With PBEsol+DMFT, we obtain for Ni incorporated on the Rh sublattice (Ni_Rh) in F6 In1 Rh1 (R-3, no. 148) (1/4 substitution) a maximum long-time d-shell magnetic moment in the paramagnetic phase of 1.892 μ_B and a largest instantaneous d-shell magnetic moment of 1.919 μ_B.

Calculations on Co5 Cr1 Ga4 (P4/mmm, no. 123) with PBEsol+DMFT yield a maximum long-time d-shell magnetic moment in the paramagnetic phase of 1.825 μ_B and a largest instantaneous d-shell magnetic moment of 2.615 μ_B.

Calculations on Co7 Ti6(10-11) (R-3m, no. 166) (d_slab = 4.0 Å) with PBEsol+DMFT yield a maximum long-time d-shell magnetic moment in the paramagnetic phase of 0.641 μ_B, a largest instantaneous d-shell magnetic moment of 1.678 μ_B and a quasi-particle mass in units of the bare band mass of 1.579.

Calculations on Co4 Fe1 Ni1 Ru4 (P4/m, no. 83) with PBEsol+DMFT yield a maximum long-time d-shell magnetic moment in the paramagnetic phase of 2.203 μ_B and a largest instantaneous d-shell magnetic moment of 2.527 μ_B.

Calculations on Cu substituting for Al in chalcopyrite AgAlS2 (I-42d) (1 in 10) with PBEsol+DMFT yield a maximum long-time d-shell magnetic moment in the paramagnetic phase of 0.011 μ_B and a largest instantaneous d-shell magnetic moment of 0.228 μ_B.

With PBEsol+DMFT, we obtain for Al1 Ni1 P1 Pd4 (P4/mmm, no. 123) a maximum long-time d-shell magnetic moment in the paramagnetic phase of 0.102 μ_B and a largest instantaneous d-shell magnetic moment of 0.986 μ_B.

With PBEsol+DMFT, we obtain for BaAl2Ti2O8 (P-3) a maximum long-time d-shell magnetic moment in the paramagnetic phase of 0.042 μ_B and a largest instantaneous d-shell magnetic moment of 1.208 μ_B.

With PBEsol+DMFT, we obtain for CrIr8 (I4/mmm) a maximum long-time d-shell magnetic moment in the paramagnetic phase of 0.344 μ_B, a largest instantaneous d-shell magnetic moment of 2.061 μ_B and a quasi-particle mass in units of the bare band mass of 1.065.

With PBEsol+DMFT, we obtain for Br incorporated on the S sublattice (Br_S) (next to 3 Ti) in Mo1 S2 Se2 Ti1 (P3m1, no. 156) (1/8 substitution) a maximum long-time d-shell magnetic moment in the paramagnetic phase of 0.206 μ_B and a largest instantaneous d-shell magnetic moment of 1.760 μ_B.

Calculations on TiTe (titanium(II) telluride) (P4/nmm, no. 129) with PBEsol+DMFT yield a maximum long-time d-shell magnetic moment in the paramagnetic phase of 0.176 μ_B, a largest instantaneous d-shell magnetic moment of 1.655 μ_B and a quasi-particle mass in units of the bare band mass of 1.230.

Calculations on W3Mo3Cr2N8 (P3m1) with PBEsol+DMFT yield a maximum long-time d-shell magnetic moment in the paramagnetic phase of 1.097 μ_B and a largest instantaneous d-shell magnetic moment of 2.155 μ_B.

Calculations on Br incorporated on the Cl sublattice (Br_Cl) in Cl6 Cs2 Mg1 Mn1 (I4/mmm, no. 139) (1/18 substitution) with PBEsol+DMFT yield a maximum long-time d-shell magnetic moment in the paramagnetic phase of 4.878 μ_B and a largest instantaneous d-shell magnetic moment of 4.891 μ_B.

With PBEsol+DMFT, we obtain for Ba1 H5 Rh1 Sr1 (Imm2, no. 44) a maximum long-time d-shell magnetic moment in the paramagnetic phase of 0.000 μ_B and a largest instantaneous d-shell magnetic moment of 1.019 μ_B.

With PBEsol+DMFT, we obtain for In incorporated on the Fe sublattice (In_Fe) in Fe2 Li1 N3 Sr2 (C2/c, no. 15) (1/8 substitution) a maximum long-time d-shell magnetic moment in the paramagnetic phase of 3.457 μ_B and a largest instantaneous d-shell magnetic moment of 3.582 μ_B.

With PBEsol+DMFT, we obtain for VPd2 (C2/m) a maximum long-time d-shell magnetic moment in the paramagnetic phase of 0.624 μ_B, a largest instantaneous d-shell magnetic moment of 2.100 μ_B and a quasi-particle mass in units of the bare band mass of 1.486.

Calculations on Nb substituting for Zr in ZrCrNi4 (F-43m) (1 in 4) with PBEsol+DMFT (remark: not the ground state) yield a maximum long-time d-shell magnetic moment in the paramagnetic phase of 4.029 μ_B and a largest instantaneous d-shell magnetic moment of 4.165 μ_B.